| crystal | space group | system | functional | remark | result |
|---|---|---|---|---|---|
| TiSi2 | Fddd | interstitial Ti, with a the shortest axis and c the longest | r²SCAN + transition-state theory with r²SCAN vibrations | this method missed its lab check on diffusion in compounds | lg D of the migrating defect in the [100] direction (a axis), D in cm² s⁻¹, 300 °C -10.8 |
| rutile tin dioxide | - | N on the O site (N_O), charge +3, spin 1, about C1 symmetry, nucleus: Sn with 6 O at 1.96 to 2.30 Å, 3.15 Å from the atom with the most spin | PBEsol on HSE06 geometries | this charge is never the stable one | ∫(ρ↑ − ρ↓) dV over the atom's Voronoi cell 0.012 electrons |
| Hf(NEtMe)4 adsorbed on a free monolayer of MoS2 | - | undissociated, 0.72 molecules/nm² | HSE06-D3//r²SCAN+rVV10 | not checked against measurements | E_ads (negative for stable adsorption) -1.23 eV |
| second transition state in the aqueous cleavage of the Si-F bond of Si(OSiH3)(OH)2-F (a cluster model of fluorinated SiO2) by acid hydrolysis with H3O⁺ | - | 3 further explicit waters, etchant at 1 mol/L, associative path; at this point: H transfer | ωB97M-V/SMD//B3LYP-D4 | - | WBI of the Si–F bond to the leaving group 0.50; IAO partial charge of the central Si 1.94 e; partial charge on the leaving fluorine from intrinsic atomic orbital analysis -0.65 e |
| amorphous SiO2 sandwiched between TiN(001) electrodes with 1.7 additional O atoms/nm² | - | Si atom (bonded to 3 O at 1.62 to 1.72 Å and 1 Si at 2.36 Å; 1.3 Å from the defect's centre; 3.5 Å into the amorphous SiO2 from the electrode's outer plane) at an O vacancy (3.8 Å into the amorphous SiO2 from the electrode's outer plane) in a stack | LAK ΔSCF on r²SCAN geometries | atoms' shifts narrowly missed their lab check; one small model of the interface; the oxide's binding energies are probably too high | Si 2p XPS peak position in binding energy (EF = 0, calibrated to one measured peak) 103.17 eV |
| YCuIn | P-62m | geometry optimized at the r²SCAN level | r²SCAN + SOC | - | specific Sharvin conductance, (0001) plane 0.574 ×10¹⁵ S/m²; specific Sharvin conductance, (10-10) plane 0.234 ×10¹⁵ S/m²; specific Sharvin conductance, (11-20) plane 0.232 ×10¹⁵ S/m²; specific Sharvin conductance, (10-11) plane 0.521 ×10¹⁵ S/m² |
| Mn substituting for Ru at the coincidence interface of RuAl(110) with Ti-terminated TiN(111) | - | most stable site, one solute atom per 1.64 nm², matched at 13:21 surface cells, rotated by 11.3°, TiN strained by 1.7% and -1.2% | r2SCAN | an idealized interface, with no sites tried inside the TiN | shortest Mn–Al interatomic distance involving the solute 2.60 Å; shortest Mn–Ru interatomic distance involving the solute 2.77 Å; Q_Bader(Mn solute) 0.10 e; m_Hirshfeld of the Mn solute 3.40 μB; manganese solute atomic volume from Voronoi analysis 14.0 Å^3 |
| the gas-phase dissociative ionization e⁻ + Ru(CO)3(PH3) → Ru(CO)2(PH3) + CO⁺ + 2 e⁻ | - | - | r²SCAN-D4//ωB97X-D3(BJ) | not checked against measurements | thermodynamic energy threshold E_thr at 0 K 15.90 eV |